Simulation summary

formula  space group  functional  result
tetragonal Ag3BiSe4  I-42m  PET-OMat-S (machine-learned potential)  minimum optical phonon frequency ω_min at the Γ point (imaginary modes negative) 34.37 1/cm
Mo2C  Pnma  PBEsol  cell volume per atom 12 Å³/atom